First-principles data

According to DFT-r2SCAN, HgSbP [R3m] has a contrast of the reflectance between polarisations at 633 nm of 2 points.